DFT results

Calculations on boron at an interstitial site (B_i) in ZrC (zirconium carbide) (#225) (in equilibrium with B2H6 and H2 at 1 bar each, compound phases excluded) with PBEsol on rescaled r2SCAN geometries (remark: not checked against measurements) yield a log10 of the equilibrium concentration of dissolved B in atoms per host atom at 100 °C of -24.8, a log10 of the equilibrium concentration of dissolved B in atoms per host atom at 400 °C of -11.3 and a log10 of the equilibrium concentration of dissolved B in atoms per host atom at 800 °C of -4.9.